First-principles data

With B2GP-PLYP-D3(BJ)//ωB97X-D3(BJ), we obtain for the gas-phase dissociative electron attachment e⁻ + Al(CF3)Cl → Al(CF3) + Cl⁻ (remark: not checked against measurements) a 0 K thermochemical threshold energy of -0.11 eV.